DFT results

| Formula | Symmetry | Case | Functional | Remark | E_vac − EF [eV] |
|---|---|---|---|---|---|
| Zr2RuZn | P4/mmm, tetragonal | (110) surface plane, 6.9 Å thick | DFT (r2SCAN) | - | 4.04 |
| Sr5Sn2 | - | (001)-oriented film, ~8 Å thick | DFT (LDA) | doubtful | 2.36 |
| La6RhCo2 | P-31m, trigonal | (11-20) surface plane, 13.9 Å thick | hybrid DFT (HSE06) | - | 2.62 |
| LaRhPdSbAs | - | (100) film, about 9 Å thick (on the ordered crystal's own axes), with Cu for the outermost Rh | DFT (r2SCAN) | - | 4.07 |
| CoIn2 | I4/mcm, tetragonal | (101) surface plane, 6.3 Å thick | hybrid DFT (HSE06) | doubtful | 4.02 |
| TaNb2C2 | R-3m | (11-20) surface, 4.7 Å film | HSEsol+SOC | - | 3.55 |
| Mo2CoNi2Si4 | P-3m1, trigonal | (11-20) surface plane, 5.6 Å thick | hybrid DFT (HSE06) | - | 4.25 |
| Sc5RhAu4 | P4/mmm | (110) surface, 7.0 Å film | hybrid DFT (HSE06) | - | 3.58 |
| NbCr2Se6 | C2/m | sheet, 2 layers | vdW-DF2 | - | 5.75 |
| V9Mo2 | C2/m, monoclinic | (110) surface plane, 7.9 Å thick | HISS | - | 4.19 |
| Ag4Cu | P4/mmm, tetragonal | (110) surface plane, 4.0 Å thick | r2SCAN+D3(BJ) | - | 4.24 |
| PuPt2Si2 | P4/nmm, tetragonal | (100) surface plane, 8.4 Å thick | DFT-PBEsol | not the ground state | 4.31 |
| Pd5NiGeSi2 | Amm2, orthorhombic | (010) surface plane, 16.9 Å thick | r2SCAN+rVV10 | - | 4.74 |
| L12 Pt3Sn | Pm-3m | (111) surface, 11.6 Å film | hybrid DFT (HSE06) | - | 5.33 |
| MnFeSi | P-62m | (10-10) surface, 16.4 Å film | DFT (r2SCAN) | - | 4.41 |
| PtPb2 | I4/mcm, tetragonal | (100) surface plane, 10.5 Å thick | SOGGA | - | 3.70 |
| La4AgIn | P4/mmm, tetragonal | (110) surface plane, 8.3 Å thick | r2SCAN+D3(BJ)-ATM | - | 3.10 |
| Ti8Ta6Al | R-3, rhombohedral | (0001) surface plane, 11.2 Å thick | DFT-PBEsol | - | 3.55 |
| Sc2Zr3C4 | C2/m, monoclinic | (001) surface plane, 14.1 Å thick | DFT (r2SCAN) | - | 2.50 |
| PdSnSe3 | P2_1/m, monoclinic | 2D sheet, 1L | rVV10 | - | 5.28 |
| MgTiZn2 | Fm-3m, cubic | (110) surface plane, 4.5 Å thick | DFT-PBEsol | - | 3.84 |
| Co3PtNi2 | C2/m, monoclinic | (110) surface plane, 9.7 Å thick | DFT (LDA) | - | 4.50 |
| Ta3Cr | - | (110)-oriented film, ~9 Å thick | hybrid DFT (HSE06) | - | 4.77 |
| Mg6Pd2Cu | P-3m1, trigonal | (11-20) surface plane, 9.1 Å thick | hybrid DFT (HSE06) | - | 3.87 |